Calculated properties

Y2Rh6P (space group Fm-3m) by r2SCAN meta-GGA -> volume-normalized absorption cross section of a small nanosphere in water (400–700 nm) 15 μm²/μm³, volume-normalized absorption cross section of a small nanosphere in water (700–1350 nm) 5.5 μm²/μm³
Sr2MnRuO6 (space group I4/m) by r2SCAN+U -> normalized volume derivative of the magnetic moment, (V/M)(dM/dV) 0.40, bulk modulus under hydrostatic loading 150 GPa
Tl3CeF7 (space group Cm) by r2SCAN meta-GGA -> EFG tensor eigenvalue V_zz for Ce 2.56 ×10²¹ V/m², η_Q(Ce) 0.67
CuAu2F12 (space group C2/c) by r2SCAN meta-GGA -> Cu local moment 0.79 μ_B
LaMnNi4 (space group P-6m2) by r2SCAN meta-GGA -> magnetisation μ_0M 0.66 T, spin polarization ratio at the Fermi level -56 %
Nb4SnC2Sb (space group P-6m2), 121Sb Mössbauer spectroscopy by r2SCAN meta-GGA -> δ_IS (Sb, rel. to InSb) 0.55 mm/s, electric quadrupole interaction parameter eQV_zz for antimony 7.51 mm/s, EFG tensor eigenvalue V_zz for Sb -17.1 ×10²¹ V/m², η_Q(Sb) 0.00
In2Nb3F9 (space group C2/m) by r2SCAN meta-GGA -> EFG tensor eigenvalue V_zz for In -6.38 ×10²¹ V/m², η_Q(In) 0.52, absolute value of the nuclear quadrupole coupling constant of indium 119 MHz, highest-frequency In NQR line 19.4 MHz
Sc3IrCu (space group Cmcm) by r2SCAN meta-GGA -> ε_2^inter(3 eV) 8.0, ε_2^inter(5 eV) 11